Simulation summary

crystal & space group & case & functional & remark & E_b of one added N atom [eV] & lattice volume expansion due to a single nitrogen interstitial [Å^3] & ΔM_tot of the cell on adding one N atom [μ_B] \\
\hline
tetragonal Co9Ge4B2 & I-42m & N interstitial (N_i) & r²SCAN & - & -1.61 & 10.0 & 0.80 \\
orthorhombic Nd3SbTe2 & Immm & N interstitial (N_i) & r2SCAN+rVV10 & 4f moments left out & 1.03 & 15.4 & 0.00 \\
triclinic Hf7SiO16 & P1 & N interstitial (N_i) & r²SCAN & - & -4.00 & 4.5 & 1 \\
Mo2AlC MAX phase & - & N interstitial (N_i) & r²SCAN & - & 1.18 & 4.6 & 0.00 \\
Bi2Mg4O9 & P-3c1 & interstitial N & r²SCAN & - & -3.98 & 21.3 & 1 \\
monoclinic hafnium carbide Hf6C5 & C2/m & N interstitial (N_i) & r²SCAN & - & 3.87 & -2.3 & 0.00 \\
tetragonal Ti-Pt-Ga compound TiPt6Ga & P4/mmm & N interstitial (N_i) & r²SCAN & - & -2.26 & 10.5 & 0.00 \\
MoN2 & P-6m2 & interstitial N & r²SCAN & - & -6.15 & 10.0 & 1 \\